Simulation summary

HfZrAl (P63/mmc) by r²SCAN => avg. Im ε_inter for λ from 800 to 2500 nm 24